Simulation summary

compound & space group & theory & remark & energy of mixing ΔE$_{mix}$ (reference states: Ba$_6$HfO$_8$ and Pb$_6$HfO$_8$, both in space group Fm$\bar{3}$m) [meV per atom] \\
\hline
Ba$_2$Pb$_4$HfO$_8$ & I4/mmm & SevenNet-0 (machine-learned potential) & doubtful: the cell and its end members may not have kept one structure & -6.379 \\